First-principles data

crystal	space group	system	method	remark	result
Fe2O3	R-3c	Fe-site Co, sublattice concentration 1/16	r2SCAN	-	density of states within about 0.4 eV of the Fermi energy 0.246 states/eV per atom; degree of spin polarisation around E_F -95.45 %; total spin magnetic moment of the cell 47 μ_B; maximum site-projected spin moment 3.925 μ_B
PbSb2O6	P-31m	-	r2SCAN	-	formation enthalpy -1.6 eV atom⁻¹
YSc2Pd4In	R-3m	Y-site Hf, sublattice concentration 1/4	PBEsol	-	substitution energy E_sub 0.1 eV
ScPtNiSn	F-43m	neutral Ni-on-Sn antisite, 32-atom cell	r2SCAN	-	density of states within about 0.4 eV of the Fermi energy 0.587 states/eV per atom
LaP2	Cc	-	LDA	doubtful: it includes the strain energy of another functional's geometry	formation enthalpy -1.1 eV atom⁻¹
CsC2N5	C2/c	(001) face, 12.0 Å thick	r2SCAN	-	γ_surf 0.1 J/m2
Ag3PSe4	Pmn2_1	P-site Sn, sublattice concentration 1/4	MACE-MPA-0 (machine-learned potential)	-	substitution energy E_sub -0.7 eV
ordered W0.25Mo0.75P1.5As0.5	Cm	P-site Si (site 2 of 6), sublattice concentration 1/18	PET-OMAD-S (machine-learned potential)	-	substitution energy E_sub 0.4 eV
ordered Y3Ag2Al0.5Ga0.5	I4/mmm	-	PET-OMat-S (machine-learned potential)	-	volume per atom 24 Å³/atom
HfTa4Si3	I4/mcm	(101) face, 4.5 Å thick	HISS	-	density of states within about 0.2 eV of the Fermi energy 0.357 states/eV per atom
NbWTe4	Cm	nanosheet, 1L	r2SCAN+D3(BJ)	-	cleaving energy 0.5 J/m2
Os2B3	P6_3/mmc	-	optB88-vdW	-	density of states within about 0.4 eV of the Fermi energy 0.186 states/eV per atom